Calculated properties

- Ca1 Fe1 O5 Sb1 (C2/c), Ni_Fe center, 1 in 4: r2SCAN+rVV10 substitution energy 2.08 eV
- Ba1 N1 Pt1 (P42/mmc), Au_Pt center, 1 in 8: DFT-r2SCAN substitution energy 1.33 eV
- alpha-cristobalite GeO2, P_O center, 1 in 16: DFT-r2SCAN substitution energy 4.42 eV
- C2 Co1 La1 (Amm2), Ru_Co center, 1 in 8: PET-OMat-S (machine-learned potential) substitution energy 0.49 eV
- Ga1 La3 O6 (Cmc21), H_O center (site 1 of 4), 1 in 24: DFT-HSE06 substitution energy 5.37 eV
- TiS (P-6m2), Au substituting for Ti, 1 in 18: DFT-PBEsol substitution energy 4.62 eV
- Bi2 O6 Sr1 (P-31m), vanadium on the Bi site, 1 in 6: DFT-PBEsol substitution energy -4.63 eV
- Co1 Ge1 Li2 S4 (Pc), Te_S center (site 1 of 4), 1 in 16: r2SCAN+rVV10 (remark: doubtful: it includes the strain energy of another functional's geometry) substitution energy 1.36 eV
- La3SbO3 (P-1), Ge substituting for Sb, 1 in 4: SevenNet-l3i5 (machine-learned potential) substitution energy 1.35 eV
- O2 Si1 (P6322), Pt_Si center, 1 in 12: SevenNet-0 (machine-learned potential) substitution energy 9.85 eV
- β′-Mg9Si5, Au_Mg center (4-fold site), 1 in 18: TM (remark: doubtful: it includes the strain energy of another functional's geometry) substitution energy -0.04 eV
- Ge1 I2 (P63mc), Au_Ge center, 1 in 8: SevenNet-l3i5 (machine-learned potential) (remark: doubtful: it includes the strain energy of another functional's geometry) substitution energy 1.06 eV